Computed values

When CuNBr (space group P-3m1) is calculated with r2SCAN+D3, the energy cost of exfoliation per unit area (ΔE<sub>exf</sub>) is 14.2 meV Å⁻².
When AsTeCl (space group P6<sub>3</sub>mc) is calculated with r2SCAN+rVV10, the energy cost of exfoliation per unit area (ΔE<sub>exf</sub>) is 24.0 meV Å⁻².